1. the reaction AlH2I* → AlH2* + I* on Mo(110): RPBE//rev-vdW-DF2 (remark: this method puts whole depositions too far uphill; a bond is so stretched that an adsorbate may be little more than its pieces) reaction energy with each species adsorbed separately -0.23 eV
2. clean Ru(0001), reaction Ru(tmm)(CO)3 → Ru(tmm)(CO)2* + CO* (Ru(tmm)(CO)3 = tricarbonyl(trimethylenemethane)ruthenium) at a full inhibitor layer of bis(dimethylamino)dimethylsilane (bound by SiMe2(NMe2)2 → SiC6H17N2* + ½ H2; 1.9 per nm²), surface cell area 1.57 nm²: r2SCAN+rVV10 (remark: not checked against measurements; the inhibitors move aside, over an unknown barrier) reaction energy with the products still adsorbed, referenced to the separated reactants -2.55 eV